Computed values

Compound & Symmetry & Case & Functional & Result \\
\hline
SrGaSiH(11$\bar{2}$0) surface & P3m1, no. 156 & 8.4-Å-thick slab & HSE06@PBE & calculated smallest direct gap 1.154 eV \\
platinum silicide Pt$_{2}$Si & Fmmm, no. 69 & neutral platinum-site vacancy, in-plane strain: +1.2% biaxial, plane: (110), cell size: 24 atoms, μ_Pt at the Pt-rich limit & SevenNet-0 (machine-learned potential) & formation energy 1.1 eV \\